DFT results

Task: estimate the r2SCAN+rVV10 result for Cs₂PdCl₄ (caesium tetrachloropalladate(II)) [P4/mmm].
Answer: total magnetic moment per atom 0.0 μB per atom

Task: estimate the r2SCAN+U result for CuCrO3 [Pnma].
Answer: total magnetic moment per atom 0.2 μB per atom

Task: estimate the r2SCAN+U result for MnO (manganous oxide) [P3].
Answer: total magnetic moment per atom 0.0 μB per atom

Q: What does r2SCAN+U+rVV10 give for Rb₃Mo₂Br₉ [R3m]?
A: The total magnetic moment per atom is 0.0 μB per atom.

Task: estimate the r2SCAN+rVV10 result for CsK₂Ag₃Sb₂ [R3̄m].
Answer: total magnetic moment per atom 0.0 μB per atom

Task: estimate the r²SCAN result for AgMnVO₄ [Pc].
Answer: total magnetic moment per atom 0.0 μB per atom

Q: What does GGA-PBE give for Hf₄OsCu₃ [P4/mmm]?
A: The total magnetic moment per atom is 0.0 μB per atom.

Q: What does r²SCAN give for Cs₃Na₂In₃Br₁₂ [P4̄m2]?
A: The total magnetic moment per atom is 0.0 μB per atom.